DFT results

Task: estimate the DFT-PBE result for a CuAl₃(111) slab (Pm-3m, cubic) (6.8 Å thick film) (remark: doubtful).
Answer: density of states within about 0.2 eV of the Fermi level 0.415 states/eV per atom

Q: What does DFT-PBEsol give for a (11-20)-cut slab of TiCu (t ≈ 8 Å, outermost Ti atoms replaced with Al)?
A: The density of states within about 0.2 eV of the Fermi level is 0.942 states/eV per atom.

Q: What does DFT-r2SCAN give for RuRhCoAl₃ (Amm2, orthorhombic)?
A: The density of states within about 0.2 eV of the Fermi level is 0.233 states/eV per atom.

Q: What does DFT-r2SCAN give for a WMo(010) slab (Cmmm, orthorhombic) (18.0 Å thick film)?
A: The density of states within about 0.2 eV of the Fermi level is 0.584 states/eV per atom.

Q: What does PW91 give for an InGaTe₂(11-20) slab (R-3m, rhombohedral) (6.3 Å thick film)?
A: The density of states within about 0.2 eV of the Fermi level is 0.284 states/eV per atom.

Q: What does DFT-PBEsol give for a ZrTaC₂(10-10) slab (R-3m, rhombohedral) (5.6 Å thick film)?
A: The density of states within about 0.2 eV of the Fermi level is 0.552 states/eV per atom.

Task: estimate the DFT-r2SCAN result for a La₂GaAl₂As(010) slab (Imm2, orthorhombic) (8.7 Å thick film).
Answer: density of states within about 0.2 eV of the Fermi level 0.537 states/eV per atom

Task: estimate the DFT-PBEsol result for a TiAu₂(110) slab (I4/mmm, tetragonal) (4.8 Å thick film) (remark: doubtful).
Answer: density of states within about 0.2 eV of the Fermi level 0.870 states/eV per atom

Task: estimate the r2SCAN+D3(BJ)-ATM+SOC result for TaSnS2Se2 (Pm).
Answer: density of states within about 0.2 eV of the Fermi level 0.399 states/eV per atom

Q: What does DFT-PBE give for a Pd₆Ge₂Si(10-10) slab (P-62m, hexagonal) (5.8 Å thick film)?
A: The density of states within about 0.2 eV of the Fermi level is 0.362 states/eV per atom.

Q: What does DFT-PBE give for the (11-20) surface plane of iron palladium (FePd) (R-3m, rhombohedral) (5.3 Å thick film)?
A: The density of states within about 0.2 eV of the Fermi level is 0.855 states/eV per atom, the spin polarisation near the Fermi level is -68.58 % and the largest spin moment on one atom is 3.114 μB.

Q: What does DFT-r2SCAN give for a Ta₂NbC₃(10-10) slab (P-3m1, trigonal) (5.5 Å thick film)?
A: The density of states within about 0.2 eV of the Fermi level is 0.299 states/eV per atom.

Q: What does PBE+D3(BJ) give for a sheet of NbSSe (P3m1) (4 layers)?
A: The density of states within about 0.2 eV of the Fermi level is 0.585 states/eV per atom.

Q: What does DFT-PBE give for FeB4 (Pnnm)?
A: The density of states within about 0.2 eV of the Fermi level is 0.333 states/eV per atom.

Task: estimate the DFT-PBEsol result for a C54 titanium disilicide(100) slab (Fddd, orthorhombic) (9.5 Å thick film).
Answer: density of states within about 0.2 eV of the Fermi level 0.558 states/eV per atom

Q: What does DFT (LDA) give for a Cd₂SSe(110) slab (P4/mmm, tetragonal) (13.8 Å thick film) (remark: doubtful)?
A: The density of states within about 0.2 eV of the Fermi level is 0.143 states/eV per atom.